SrCa3Ag4 (space group P3m1) was studied in HISS, where its average volume per atom equals 34 A^3/atom.
Within PET-OMat-S (machine-learned potential), Ru2PuSi2 (space group Fmmm) ((001) in-plane biaxial strain of +3.6%) (remark: not the ground state) is found to have an average volume per atom of 18 A^3/atom.